Calculated properties

At the HSE06 hybrid DFT level, Au4 Bi3 Sb1 Sr4 (space group #215) shows a ΔH_mix relative to SrAuBi (F-43m) and SrAuSb (F-43m) of 1.379 meV per atom.